Simulation summary

monoclinic Ti2HfCN2 [Cm], neutral vacant C site, under -1.5% of biaxial strain in the (11-20) plane, 24-atom cell, from the pure elements by GGA-PBEsol -> formation energy 1.28 eV
LiAuI4 [P21/c], neutral Li-on-Au antisite, 24-atom cell, from the pure elements by r²SCAN+D4 (remark: doubtful: it includes the strain energy of another functional's geometry) -> formation energy -1.39 eV